Calculated properties

When CaMn2SnO6 (R3) is calculated with r2SCAN+U, the √⟨u_c²⟩ of O at 298 K is 0.083 Å and the O RMS displacement ⊥ c at 298 K is 0.077 Å.
When AuSiAs (C2) (for T = 300 K) is calculated with r2SCAN meta-GGA, the κL is 25 W/m·K, the lattice thermal conductivity κ_pure of isotopically pure material is 25 W/m·K, the lattice thermal conductivity κL for 100 nm grains is 9.1 W/m·K, the thermal diffusivity due to phonons is 14 mm²/s, the CV is 1.80 MJ/(m³ K) and the heat-capacity-weighted relative anharmonic linewidth (% of phonon frequency) is 0.35.